Simulation summary

TASK run on C on Hf's site near the interface of monoclinic HfO2(001) on amorphous SiO2, 0.4 Å into monoclinic HfO2 from interface 2, site bonded to 7 O (remark: one site in one model; a metastable level in HSE06; includes a wider rearrangement of the stack; involves a charge at which the stack's own anions bond to each other; the same calculation in HSE06 missed its lab check) finished: transition level above valence band of monoclinic HfO2 (+2/+1) = 0.48 eV